1. Nb2Ti2BiSb in I4mm: PET-MAD-S 1.6 (machine-learned potential) ΔEf -0.12 eV/atom
2. Pt4ScEu3 in P4/mmm: PBEsol ΔEf -0.97 eV/atom
3. Ag4Hg in Immm: r2SCAN ΔEf 0.02 eV/atom
4. OsRbCsO4 in I-4: LDA ΔEf -1.65 eV/atom
5. Zr3TiO in Pm-3m: PBEsol ΔEf -1.16 eV/atom
6. AlZn2CuTe4 in Aem2: optB86b-vdW (remark: doubtful: it includes the strain energy of another functional's geometry) ΔEf -0.35 eV/atom
7. Pb5HgSeTe5 in P3m1: HSE06 ΔEf -0.40 eV/atom
8. Nb2Ta2CN in P3m1: r2SCAN ΔEf -0.82 eV/atom
9. Al3Co2W3 in P-62m: r2SCAN+rVV10 ΔEf 0.10 eV/atom
10. C4H12Cl6O4Ta2 in P-1: rVV10 ΔEf -0.96 eV/atom
11. Zn7CdO8 in P3m1: MACE-MPA-0+D3(BJ) (machine-learned potential) ΔEf -1.51 eV/atom
12. Zn2Ag2Pb3P4 in P-3m1: r2SCAN ΔEf -0.02 eV/atom